First-principles data

Crystal; Case; Theory; Remark; Eigenvalue of A(²⁹Si) closest to zero [MHz]; ²⁹Si hyperfine parameter A_2 (principal values ordered by magnitude) [MHz]; Largest-magnitude principal component of A(²⁹Si) [MHz]
4H-carborundum; complex formed by a Ti dopant on a Si site and a S dopant on a C site (Ti_Si–S_C), 4H polytype, charge 0, spin 1, on the quasi-cubic site of C and the quasi-cubic site of Si, about C3v symmetry, nucleus: Si with 4 C at 1.83 to 1.94 Å, 2.71 Å from the atom with the most spin, mean of 3 alike; HSE; the isotropic part lacks core polarization; -10.4; -10.5; -11.8